Ru₂CoNi₃Al₆ (space group P4mm), neutral antisite Al on the Ni sublattice (next to 8 Al, 5 Ni and 1 Ru), 48-atom cell
functional: r²SCAN+rVV10
density of electronic states g(E) within roughly 0.4 eV on either side of the Fermi level: 0.403 states/eV per atom

ScPtAgZn (space group F4̄3m), (1 1 0)-oriented surface, 6.8 Å film
functional: HSE06 hybrid DFT
calculated band-gap energy: 0.00 eV

HfTaFe₄ (space group F4̄3m), Al substituting for Fe, 1 in 16
functional: r2SCAN meta-GGA
density of electronic states g(E) within roughly 0.4 eV on either side of the Fermi level: 0.639 states/eV per atom
spin polarisation of the electronic states near the Fermi level: 7.28 %
highest spin moment of any atom: 2.373 Bohr magnetons

Ag₂Au₆Al (space group Immm)
functional: r²SCAN+SOC
enthalpy of formation: -0.12 eV per atom

Sc₅GeS₄ (space group I4/m), (1 0 0)-oriented surface, 8.2 Å film
functional: DFT (PBEsol)
density of electronic states g(E) within roughly 0.2 eV on either side of the Fermi level: 0.436 states/eV per atom

Sc₁₁Ti₂Cu₁₃O₂₆ (space group P1), far pair
functional: HSE06 hybrid DFT
remark: doubtful: it includes the strain energy of another functional's geometry
defect–defect interaction energy (negative if attractive): -0.082 eV

CoPt3 (space group I4/mmm), (100) surface, 5.7 Å film
functional: r2SCAN meta-GGA
mean nearest-neighbour distance: 2.659 Å
slab thickness between the outermost nuclei: 3.786 Å
separation of the closest pair of atoms: 2.640 Å

Ba₃MgFe₂O₉ (space group P3̄m1)
functional: PBEsol+DMFT
largest lasting magnetic moment of any d shell in the paramagnetic regime: 2.891 Bohr magnetons
max. d-shell μ_inst: 3.156 Bohr magnetons

Mn2CoAl (space group F-43m), Re substituting for Co, 1 in 8
functional: TASK
remark: doubtful: the moment doesn't fit the electron count, so bands are partly filled on this k-mesh
total magnetization of the cell: 64.2 Bohr magnetons
highest spin moment of any atom: 3.810 Bohr magnetons

CdTe (space group Pnma), (1 0 0)-oriented surface, 14.1 Å film
functional: HSE06 hybrid DFT
E_vac − E_VBM: 6.13 eV
measured: CdTe (F-43m): ionisation energy 5.72 eV

TaSi7C8 (space group Cm)
functional: GFN1-xTB (tight binding)
density of electronic states g(E) within roughly 0.4 eV on either side of the Fermi level: 0.179 states/eV per atom

RuCu₅ (space group C2/m), neutral C interstitial defect, 30-atom cell
functional: r2SCAN meta-GGA
density of electronic states g(E) within roughly 0.4 eV on either side of the Fermi level: 0.443 states/eV per atom